At the PBE0 level, the W–Sr complex (WHf–SrHf) in monoclinic ordered Hf₀.₅Zr₀.₅O₂ in Pc (alloy in an ordered configuration) (remark: the host may rearrange around Sr_Hf–W_Hf(+3); the host may rearrange around Sr_Hf(+1)) shows a binding energy for (Sr(Hf)–W(Hf))³⁺ from Sr(Hf)⁺ + W(Hf)²⁺ (positive means attraction) of 0.20 eV.

According to r²SCAN+U, hexagonal Ba₃CoSb₂O₉(101̄0) surface in P6₃/mmc (a half layer of Ba₂Co₂ termination above O, from the bulk band edges) has an electron affinity of 1.58 eV.

At the r²SCAN+rVV10 level, a dilute Al solute in 3R-NbSe2 in R3m (remark: it replaces Nb; with a chemical potential of -2.66 eV for the replaced atom) shows a solution energy E_sol (elemental solute reference) of -0.40 eV.

At the r²SCAN with HSE06 band edges level, P on Si's site in β-MoSi2 in P6222 (in the growth that favours it most) shows a formation energy (E_F = E_g/2) of 1.15 eV.

According to r²SCAN+rVV10 with HSE06 band edges, Se on P's site in AsP5 in Cm (site 2a at 0.26 0 0.14) has a ZPL energy for hole capture by the -1 charge state of 0.50 eV, a reorganisation energy λ for hole capture by a centre of charge -1 of 0.27 eV, an average phonon energy for hole capture in charge state -1 of 19 meV, a lower bound on the HR factor for hole capture at charge -1 of 14.3 and a classical barrier height E_b for nonradiative h⁺ capture at q = -1 of 0.05 eV.

At the r²SCAN+rVV10 level, the neutral S vacancy (VS) in trigonal WSeS (tungsten sulfoselenide) in P3̄m1 (2d (1/3, 2/3, z) with z = 0.82, S-rich chemical potentials) shows a defect formation enthalpy ΔH_f of 3.59 eV.

According to r²SCAN+rVV10 with HSE06 band edges, substitutional Si on the Al site (SiAl) in orthorhombic Sr₃AlAs₃ in Cmce (at the chemical potential limit most favorable to the defect) (remark: further charges may be stable) has a formation energy (E_F = E_g/2) of 0.42 eV.

At the r2SCAN level, tetragonal ordered Hf₀.₅Ti₀.₅N in I4₁/amd shows an electronic density of states N(E_F) with SO coupling of 0.38 per eV per atom and an atomization energy per atom with SOC of 6.95 eV per atom.

At the r²SCAN+rVV10 level, the neutral F vacancy (VF) in monoclinic GeTaF₇ in P2₁ (under F-rich growth conditions, 2a site at x = 0.38, y = 0.98, z = 0.4) shows a formation energy before relaxation of 5.61 eV and a ΔM_tot of 1 μB.

At the HSE06 level, substitutional F on the O site (FO) in monoclinic Nb₂O₂(Se₂O₅)(SeO₃)₂ in Pc (2a site at (0.59, 0.1, 0.33)) shows a (+/−) CTL above the VBM of 2.80 eV and a (+/−) CTL below the CBM of 0.92 eV.

According to r²SCAN+rVV10, monoclinic ZrSe₂I₂ in C2/m has an E_vac − E_CBM (monolayer) of 4.43 eV, a layer thickness between outermost atomic planes of 4.29 Å, an interlayer distance in the bulk crystal of 7.01 Å and a min. interlayer contact length of 3.91 Å.

According to r2SCAN, tetragonal HfAg(001) surface in P4/nmm (Ag termination above Hf) has a surface energy of 1.29 J/m^2.

At the r2SCAN level, hexagonal NiNb₃Se₆(0001) surface in P6₃22 (a half layer of Ni termination above 3 Se) shows a direction-averaged surface stress (tensile positive) of -0.1 N/m.

According to r2SCAN, the (010) facet of monoclinic ZnB₂O₄ (zinc metaborate) in C2/c (Zn termination above 2 O) has an empty surface state depth below E_C of 0.44 eV and a direction-averaged surface stress (tensile positive) of -0.9 N/m.

According to r2SCAN, PdGa in P213 has a nearest-neighbour Pd–Ga distance of 2.54 Å.

According to r²SCAN+rVV10, tetragonal AgCuHgSnTe₄(001) surface in I4̄ (a half layer of Te termination above AgCu and, on the other side, a half layer of Te termination above HgSn) has an averaged surface energy E_surf of 0.55 J/m^2 and a mean direction-averaged surface stress (tensile positive) of 0.4 N/m.

At the r2SCAN level, the (210) facet of celestine (strontium sulfate) (O termination above O and SrSO₂, from the bulk band edges) shows an electron affinity of 1.14 eV.

According to r²SCAN+rVV10, the (010) surface of C16H14N2O4Pb in C2/c (ending in 2 O over 2 H, from the bulk band edges) has an ionization potential of 6.34 eV.

At the r2SCAN level, a substitutionally disordered alloy of La₀.₇₅Y₀.₂₅NbO₄ in C2/c shows an average volume per atom of 13.6 A^3/atom.

According to r2SCAN, dilute-limit Ag incorporation in Ta₄AlC₃ MAX phase (remark: it replaces Al) has an enthalpy of solution at saturation of 0.41 eV and a volume change of the host lattice of 1.5 Å³ per solute atom.

According to r²SCAN+rVV10 with HSE06 band edges, Se on the S site (SeS) in orthorhombic BaLaAgSe₂S in Cmcm (at the chemical potential limit most favorable to the defect) has a defect formation energy at the valence band maximum (q = 0) of -0.02 eV.

At the r2SCAN level, orthorhombic Li₂TaO₃(101) surface in Immm (a half layer of TaO termination above LiO) shows a surface energy of 1.00 J/m^2.

At the HSE06 level, weberite-type La₃TaO₇(101) surface in Cmcm (a half layer of O termination above O and O, from the bulk band edges) shows an electron affinity of 1.67 eV.

At the r²SCAN with HSE06 band edges level, substitutional F on the O site (FO) in perovskite strontium stannate in Pnma (Wyckoff position 4c at (0.49, 0.25, 0.57), growth conditions giving the defect its lowest formation energy) (remark: further charges may be stable) shows a defect formation energy at the valence band maximum (q = +1) of -2.13 eV and a defect formation energy at the valence band maximum (q = 0) of 1.38 eV.

According to r²SCAN with HSE06 band edges, interstitial H in MgF2 in Pbcn (in the growth that favours it most) has a formation energy (E_F = E_g/2) of 1.49 eV.

According to r2SCAN, a substitutionally disordered alloy of AuAlGa in Fm3̄m has an average Au–Al nearest-neighbor distance of 2.60 Å and an average Au–Ga nearest-neighbor distance of 2.63 Å.

At the r²SCAN with HSE06 band edges level, substitutional Mg on the Ga site (MgGa) in monoclinic Ca₃Ga₂N₄ in C2/c (at the chemical potential limit most favorable to the defect) (remark: further charges may be stable) shows a defect formation energy at the valence band maximum (q = 0) of 1.45 eV and a defect formation energy at the valence band maximum (q = -1) of 1.78 eV.

At the r2SCAN level, the (010) surface of Sc2Ge3 in Immm (ending in Ge over Sc2Ge) shows a Δz of surface Ge (positive away from the slab center) of -0.01 Å.

According to r2SCAN, L10 TiGa(101) surface (TiGa termination above TiGa) has a Δz of surface Ti (positive away from the slab center) of -0.07 Å and a Δz of surface Ga (positive away from the slab center) of 0.10 Å.

According to r2SCAN, H in an interstitial position (Hᵢ) in zircon-type hafnium orthosilicate has a (+/−) CTL above the VBM of 3.86 eV.

At the HSE06 level, Ge on C's site next to a vacancy of C in C in Fd-3m (remark: shallow levels aren't counted) shows a maximum stable charge of 1 e and a min. stable charge state of -2 e.

According to r²SCAN+U, a neutral Cr vacancy in Bi2Cr3O8 in P63mc (Cr-rich) has a defect formation enthalpy ΔH_f of 6.65 eV.